HfCl<sub>4</sub> adsorbed on dehydrated a-SiO<sub>2</sub> with strained, exposed Si sites and a free OH density of 1.4 nm⁻², coverage 0.69 per nm², intact / ωB97M-V//r2SCAN+rVV10 (remark: the same calculation in r2SCAN+rVV10 missed its lab check; one small patch, and a learned potential made the glass; the surface is metastable, as it has a lower form; at best metastable, as a reacted form is lower in r2SCAN+rVV10) / adsorption energy, negative when adsorption is favourable -1.31 eV
Si, palladium on a lattice site (Pd<sub>Si</sub>), charge -1, spin 1/2, about C1 symmetry, nucleus: Si with 3 Si at 2.34 to 2.38 Å and 1 Pd at 2.36 Å, 2.36 Å from the atom with the most spin / DFT-HSE06 (remark: not the lowest state that a search found; the ground state is unsure; rough, as it's sensitive to the k-mesh; the isotropic part lacks core polarization) / isotropic part of the ²⁹Si hyperfine tensor -130 MHz / axial component b of the ²⁹Si hyperfine tensor (A∥ = a + 2b) -17.0 MHz
reaction MoO<sub>2</sub>ClBr(g) + e⁻ → MoO<sub>2</sub>Cl⁺(g) + Br⁻(g) + e⁻ / CCSD(T)//ωB97X-D3(BJ) (remark: not checked against measurements; some of this molecule's thresholds have a large triples correction) / thermochemical threshold at 0 K 9.60 eV
In_1 on Ru(0001) / RPBE (remark: the same calculation in r2SCAN+rVV10 missed its lab check on metal adatoms) / E<sub>b</sub> of the adatom relative to the free atom (negative = bound) -2.701 eV